DFT results

GGA-PBEsol run on ScRhPt2 (C2/m) finished: calculated VBM–CBM gap = 0.00 eV
HLE17 run on (0 1 0)-oriented ordered In0.8Al0.2P0.2Sb0.8 surface (Imm2, #44), film thickness 11.2 Å finished: calculated VBM–CBM gap = 0.82 eV
HSE run on FePt5 (P4/mmm, #123) finished: calculated VBM–CBM gap = 0.00 eV
vdW-DF3-opt2 run on Au3InBi (P3m1, #156) finished: calculated VBM–CBM gap = 0.00 eV